First-principles data

According to PBE+D3(BJ), MoSeTe (#31) has an average volume per atom of 21.9 Å³ per atom.

According to DFT (PBE), BiAgO2 (#166) has an average volume per atom of 19.0 Å³ per atom.

At the MACE-MPA-0 (machine-learned potential) level, Zr2InTlO6 (#38) shows an average volume per atom of 21.1 Å³ per atom.

According to DFT (PBEsol), PdCu5P2As2 (#42) has an average volume per atom of 16.1 Å³ per atom.